Simulation summary

formula, space group, case, method, electron effective mass [electron masses], measured
In2Ga3AlN6, "Cm, #8", -, DFT (PBE), 0.12, -
33R-SiC, R3m, -2% uniaxial strain along [1-100], GFN1-xTB (tight binding), 0.57, "unstrained SiC (α, P63mc): electron mass 0.6 m_e (averaged effective mass)"